First-principles data

[HSE06 on r2SCAN geometries] BN in F-43m, coherent twin boundary on (111), a rotation twin, under 2% compressive biaxial strain in the plane (remark: not checked against measurements): fault energy per unit area = 66.6 mJ/m²
[hybrid DFT (HSE06)] 4H-CSi, complex formed by the silicon vacancy and arsenic incorporated on the silicon sublattice, minimum-energy geometry along the jump path (remark: a rival form or path lies close; not checked against measurements): relaxation volume (charge state +1, electron reservoir at the VBM) = -6.7 Å^3, relaxation volume of the defect with charge +1, electron chemical potential at the CBM = -6.3 Å^3
[DFT (r2SCAN)] a Si dangling bond (backed by two Si and one O) near the interface of SiO2 on Si(001) (model 3), 0.7 Å into the Si from interface 2, total charge 0, reaction: Si• + HF → Si-F + H (remark: one path at one site in one model; the released atom ends up bonded, not free; not checked against measurements): ΔE = E_final − E_initial = -0.92 eV
[DFT (r2SCAN)] non-crystalline InGaZnO4 formed by cooling at 270 kelvin per picosecond, O atom (of a hydroxyl; neighbours Zn at 2.08 Å (which has 4 O), In at 2.22 Å (6 O), In at 2.25 Å (6 O); H at 0.971 Å; 0.97 Å from the defect) at interstitial H (charge +1; as a hydroxyl; nearest metals In at 2.7 Å, Zn at 2.8 Å, In at 2.8 Å, In at 3.1 Å and In at 3.1 Å) (remark: not checked against measurements; a learned potential made the glass; includes a lasting rearrangement of the glass; without the cell's charged background, about 0.2 eV higher per unit of positive charge; with the core hole its sign may differ): initial-state O 1s core-level shift (CLS) from the mean O binding energy in the defect-free film = 0.77 eV, initial-state ΔBE(O 1s) vs. the same atom without the defect = 0.83 eV
[scalar-relativistic r2SCAN] neutral Be atom interacting with a neutral Si atom in vacuum, lowest-lying electronic state obtained: energy of the next electron configuration found above the lowest at 1.1 Å separation = 0.16 eV, energy of the next electron configuration found above the lowest at 1.2 Å separation = 0.40 eV, energy of the next electron configuration found above the lowest at 1.3 Å separation = 0.71 eV, energy of the next electron configuration found above the lowest at 1.4 Å separation = 0.12 eV, energy of the next electron configuration found above the lowest at 1.5 Å separation = 0.33 eV, energy of the next electron configuration found above the lowest at 1.6 Å separation = 0.70 eV
[rev-vdW-DF2 with HSE06 band edges] cubic BAs in F-43m, Si on B's site, with the pure elements as reservoirs (remark: not checked against measurements): formation energy ΔEf with the Fermi level at the center of the bandgap = 1.79 eV, equilibrium charge state for a mid-gap Fermi level = 1 e
[ωB97M-V//ωB97X-D3(BJ)] electron-induced loss of a singly charged hydrogen cation from gas-phase HOF leaving neutral OF and 2 free electrons (remark: not checked against measurements): 0 K thermochemical threshold energy = 17.59 eV
[HSE06 ΔSCF on r2SCAN+rVV10 geometries] (101) face of alpha-cristobalite SiO2 carrying 4.9 hydroxyls per square nanometre as single silanols, Si atom (in C2H6O2Si; bonded to 2 O, and to O of the surface) of the adsorbed product of the step O-Si(nPr)(OMe)2* + H → O-Si(OMe)2* + C3H8 (earlier: Si(nPr)(OMe)3 binds at O-H and loses OMe as MeOH), 0.61 nm⁻² coverage (remark: not checked against measurements; the product may have lower forms): core-level Si 2p3/2 binding-energy shift (relative to Si bonded to 3 O and C in gaseous Si(nPr)(OMe)3) = 1.27 eV
[optB88-vdW//r2SCAN+rVV10] amorphous Si3N4 with 4.3 NH2 and 4.3 NH per nm², reaction [C3H6Cl2Si]H* + RuO4 → [C3H6Cl2Si]ORuO2(OH)* at a full inhibitor layer of trichloro(propyl)silane (bound by Si(nPr)Cl3 + H* → SiC3H7Cl2* + HCl; 2.6 per nm²), less one molecule per cell,, 1.16 nm² cell (remark: not checked against measurements; its edge-sharing tetrahedra may be unusually reactive; one patch of a glass that a learned potential made; the slab has a lower form): reaction energy from the separated reactants to the adsorbed products = -0.90 eV
[r2SCAN+rVV10] substrate-free Hf0.5Zr0.5O2 film with a thickness of 6 cation layers, cut parallel to the (001) plane of the polar Pca21 crystal, polar along c, alternating Hf/Zr cation planes, 26 Å² surface cell with 2 HCl added per face, faces named after the polarization direction as cut (remark: not checked against measurements): relative energy of the parent bulk polymorph, referenced to bulk monoclinic P21/c = 39.3 meV per cation
[r2SCAN+rVV10] amorphous TiO2 with 4.1 OH per nm², reaction SiMe3(NMe2) → SiMe3* + NMe2* (SiMe3(NMe2) = (dimethylamino)trimethylsilane), 1.46 nm² cell (remark: this method missed its lab check on barriers; one patch of a glass that a learned potential made): ΔE‡ (from the adsorbed state) = 0.91 eV, energy of the transition state with respect to the separated reactants = -0.31 eV
[r2SCAN-D4//ωB97X-D3(BJ)] gas-phase electron-impact dissociative ionization e + CoCl2(OH2) → CoCl(OH2)⁺ + Cl + 2e (remark: not checked against measurements): 0 K thermochemical threshold energy = 11.38 eV